First-principles data

## Mo3Si (space group Pm-3n), Ir migration by the vacancy mechanism, on Mo's site, paired with a vacancy of Mo
optB86b-vdW on r2SCAN geometries results
remark: not checked against measurements; an upper bound; activation energies built on it missed their lab check
energy barrier for migration parallel to [010]: 2.83 eV
upper bound on the migration barrier for three-dimensional diffusion: 2.91 eV
energy of the highest solute–vacancy exchange transition state above the lowest-energy solute–vacancy pair: 1.99 eV

## Y/Nb-codoped HfO2 in the antipolar Pbca phase, 6.25 cation% Y and 6.25 cation% Nb, clamped to the polar phase's (001) plane at -2% biaxial strain, in its own lowest orientation, one quasi-random Hf28Y2Nb2O64 cell
LDA results
remark: not checked against measurements
shortest axis of the pseudocubic unit cell: 4.889 Å
intermediate axis length of the pseudocubic unit cell: 5.085 Å
long-axis lattice parameter of the pseudocubic cell: 5.187 Å

## the reaction Mo((CH3)3CN)2(N(CH3)2)2* → Mo((CH3)3CN)2(CH3NCH2)(N(CH3)2)* + H* on Mo(110) precovered with 14.3 Si per nm², 1.75 nm² cell
rev-vdW-DF2 results
remark: this method missed its lab check on clean surfaces' barriers; the surface itself rearranges; an adsorbed state may be short-lived
reverse barrier referenced to the products adsorbed separately: 2.07 eV

## ordered Mg0.25Zn0.75Se (space group P-43m), carbon in an interstitial position, an ordered alloy
HSE06 results
remark: a lower state may be missing; this method missed its lab check on levels
zero-phonon line energy E_ZPL for capture of a hole by the defect with charge 0: 1.37 eV
lattice reorganization energy λ (h⁺ capture, initial q = 0): 0.74 eV
free-to-bound emission peak (radiative hole capture, initial q = 0): 0.63 eV
emission FWHM at 300 K for hole capture in charge state 0: 0.49 eV

## step CH2C(C)CH* → CH2CC* + CH* on the (001) surface of η2-CuAl (b < c < a) with Al/Cu termination
harmonic transition-state theory on rev-vdW-DF2 results
remark: this method missed its lab check on barriers
log10(kf/s⁻¹) at 200 °C: -1.4
log10(kf/s⁻¹) at 300 °C: 1.1
log10(kf/s⁻¹) at 400 °C: 2.9
log10(k_rev/s⁻¹) at 300 °C, per site at unit coverages: -0.6

## SiO2(101) (α-cristobalite, 4.9 single silanols/nm²), gain peak (mostly the O-H stretch of weakly hydrogen-bonded OH bonded to Si; the highest in wavenumber of 3 such) in the infrared difference spectrum (after less before, reacting groups only, field normal to the surface, 20 cm-1 line width) of the step Zr-O-H* + HfCl4 → Zr-O-HfCl3* + HCl (earlier: ZrCl4 binds at O-H and loses Cl as HCl, then H2O replaces the grafted group's Cl with OH, releasing HCl (three times)), 1.6 nm² cell
r2SCAN+rVV10 results
remark: such values missed their lab check in r2SCAN+rVV10; the product may have lower forms
harmonic frequency: 3778 cm^-1

## amorphous Ga-Zn mixed oxide with a molar Ga-to-Zn ratio of 1:2, O atom (bonded to 1 Ga and 3 Zn; 3.90 Å from the defect) at interstitial H (charge -1; as a hydroxyl; nearest metals Zn at 2.5 Å, Ga at 2.5 Å, Zn at 2.6 Å, Zn at 2.7 Å and Zn at 3.0 Å)
LAK on r2SCAN geometries results
remark: such values missed their lab check; a learned potential made the glass; metals trap two of the electrons, and in HSE06 such forms are almost never as stable as charge +1; includes a lasting rearrangement of the glass
electric quadrupole coupling constant C_Q of the O-17 nucleus: 3.06 MHz

## wurtzite AlN (space group P6_3mc), zinc dopant on an aluminum site, charge +1, spin 1, about Cs symmetry, nucleus: Al with 4 N at 1.87 to 1.93 Å, 1.93 Å from the atom with the most spin
DD-PBE0 on HSE06 geometries results
remark: the isotropic part lacks core polarization
²⁷Al Fermi contact coupling A_iso: -9.95 MHz
²⁷Al anisotropic hyperfine constant b (A∥ = a + 2b): 0.73 MHz